DFT results

Ag (space group Fm-3m), in shear on (001) along [100], other stresses relaxed
functional: r2SCAN
lowest phonon frequency at 10.5% shear strain (small-supercell wavevectors, translational modes excluded, negative if imaginary): 0.76 THz

aluminum oxide (Al2O3) (space group R-3c), α-Al2O3 structure type, subjected to tensile hydrostatic stress
functional: r2SCAN
remark: past the first instability in r2SCAN
frequency of the softest non-translational phonon mode in a small supercell under 10% mean linear strain (negative values denote imaginary modes): -2.03 THz

titanium nitride (TiN) (space group Fm-3m), equitriaxial tensile stress state
functional: r2SCAN
remark: run without spin, though a magnetic state lies lower at the highest stress
frequency of the softest non-translational phonon mode in a small supercell under 4% mean linear strain (negative values denote imaginary modes): 1.73 THz

Ir (space group Fm-3m), equitriaxial tensile stress state
functional: r2SCAN
remark: past the first instability in r2SCAN
frequency of the softest non-translational phonon mode in a small supercell under 8% mean linear strain (negative values denote imaginary modes): -1.10 THz
frequency of the softest non-translational phonon mode in a small supercell under 10% mean linear strain (negative values denote imaginary modes): -2.01 THz

cobalt silicide (CoSi2) (space group Fm-3m), CaF2-type, under pure shear stress on (111) along [-1-12]
functional: r2SCAN
remark: past the first instability in r2SCAN
lowest phonon frequency at 14% shear strain (small-supercell wavevectors, translational modes excluded, negative if imaginary): -2.57 THz
lowest phonon frequency at 24.5% shear strain (small-supercell wavevectors, translational modes excluded, negative if imaginary): -5.17 THz
lowest phonon frequency at 38.5% shear strain (small-supercell wavevectors, translational modes excluded, negative if imaginary): -6.29 THz

magnesium oxide (MgO) (space group Fm-3m), under [110] uniaxial tensile stress
functional: r2SCAN
lowest normal-mode frequency of a small supercell at tensile strain ε = 15% (centre-of-mass translations omitted, negative for an unstable mode): 1.58 THz

W (space group Im-3m), compression ∥ [100], all other σ_ij = 0
functional: r2SCAN
lowest phonon frequency at 10% compressive strain (small-supercell wavevectors, translational modes excluded, negative if imaginary): 2.86 THz

indium phosphide (InP) (space group F-43m), compression ∥ [110], all other σ_ij = 0
functional: r2SCAN
lowest phonon frequency at 12% compressive strain (small-supercell wavevectors, translational modes excluded, negative if imaginary): 1.36 THz

tantalum nitride (TaN) (space group P-6m2), WC-type, [0001] tension under a constant hydrostatic pressure of 8 GPa, other stress components relaxed, stress and strain relative to the hydrostatic state
functional: r2SCAN
lowest normal-mode frequency of a small supercell at tensile strain ε = 10% (centre-of-mass translations omitted, negative for an unstable mode): 2.75 THz
lowest normal-mode frequency of a small supercell at tensile strain ε = 15% (centre-of-mass translations omitted, negative for an unstable mode): 2.41 THz

Al (space group Fm-3m), under [111] uniaxial tensile stress
functional: r2SCAN
remark: past the first instability in r2SCAN
lowest normal-mode frequency of a small supercell at tensile strain ε = 17.5% (centre-of-mass translations omitted, negative for an unstable mode): -0.98 THz
lowest normal-mode frequency of a small supercell at tensile strain ε = 20% (centre-of-mass translations omitted, negative for an unstable mode): -2.39 THz

molybdenum silicide (MoSi2) (space group I4/mmm), C11b crystal, stretched in the [110] direction, cell otherwise free to relax
functional: r2SCAN
remark: past the first instability in r2SCAN
lowest normal-mode frequency of a small supercell at tensile strain ε = 12.5% (centre-of-mass translations omitted, negative for an unstable mode): -3.08 THz
lowest normal-mode frequency of a small supercell at tensile strain ε = 15% (centre-of-mass translations omitted, negative for an unstable mode): -4.60 THz
lowest normal-mode frequency of a small supercell at tensile strain ε = 17.5% (centre-of-mass translations omitted, negative for an unstable mode): -5.57 THz

Ni (space group Fm-3m), pure shear stress on the (111) plane in the [11-2] direction
functional: PBEsol
lowest phonon frequency at 12.2% shear strain (small-supercell wavevectors, translational modes excluded, negative if imaginary): 2.31 THz

Ni-Al compound NiAl (space group Pm-3m), compression ∥ [111], all other σ_ij = 0
functional: r2SCAN
remark: past the first instability in r2SCAN
lowest phonon frequency at 12% compressive strain (small-supercell wavevectors, translational modes excluded, negative if imaginary): -0.94 THz
lowest phonon frequency at 20% compressive strain (small-supercell wavevectors, translational modes excluded, negative if imaginary): -5.27 THz
lowest phonon frequency at 30% compressive strain (small-supercell wavevectors, translational modes excluded, negative if imaginary): -11.77 THz

Mo (space group Im-3m), under [221] uniaxial tensile stress
functional: r2SCAN
lowest normal-mode frequency of a small supercell at tensile strain ε = 15% (centre-of-mass translations omitted, negative for an unstable mode): 3.04 THz
lowest normal-mode frequency of a small supercell at tensile strain ε = 20% (centre-of-mass translations omitted, negative for an unstable mode): 1.31 THz

titanium silicide (TiSi2) (space group Fddd), C54, lattice parameters b < a < c, pure shear stress on (001) in the [010] direction
functional: r2SCAN
remark: past the first instability in r2SCAN
lowest phonon frequency at 24.5% shear strain (small-supercell wavevectors, translational modes excluded, negative if imaginary): 1.68 THz

AlAs (space group F-43m), in tension along [110], other stresses relaxed
functional: r2SCAN
lowest normal-mode frequency of a small supercell at tensile strain ε = 22.5% (centre-of-mass translations omitted, negative for an unstable mode): 1.93 THz